Simulation summary

According to HSE06, intermetallic HfZrSn(10-10) surface [P-62m] (20.0 Å film) has a work function of 3.83 eV.
At the SevenNet-0 (machine-learned potential) level, the (10-10) facet of ZrCoC (zirconium cobalt carbide) [P-62m] (15.4 Å film) shows a surface energy of 1.73 J/m2.
At the r²SCAN+SOC level, TaTi7N4 (tantalum titanium nitride) [C2/m] (far pair) (remark: doubtful: it includes the strain energy of another functional's geometry) shows an interaction energy of the pair (negative for attraction) of 0.062 eV.
At the PBEsol level, the (0 0 1) facet of TaVSi (tantalum vanadium silicide) [Pnma] (15.7 Å film) shows a calculated band gap of 0.00 eV.
At the PBEsol level, the (110) surface of DyPd2In [Fm-3m] (4.7 Å film) shows a net moment of 1.15 μB/atom.
At the HSE06 level, a Ni_{Ta} center in A15 Ta3Sn (1 in 24) shows a substitution energy of 0.36 eV.
At the WC level, Cd3ZnS2Se2 [Amm2] (remark: doubtful: it includes the strain energy of another functional's geometry) shows an energy of formation of -0.49 eV/atom.
According to HSE06, a neutral Ni-on-Al antisite (next to 6 Al, 4 Mo and 2 Ni) in TiMoNi2Al4 [Pmm2] (32-atom cell, from the pure elements) (remark: doubtful: it includes the strain energy of another functional's geometry) has a defect formation energy of 0.19 eV.